DFT results

With r²SCAN, we obtain for a (100) slab of HgS (mercury sulfide) (Pmn2₁) (15.3 Å film) an ionization potential of 5.7 eV. Experimentally, HgS (phase not stated) has an ionisation energy of 5.9 eV (photoelectric threshold).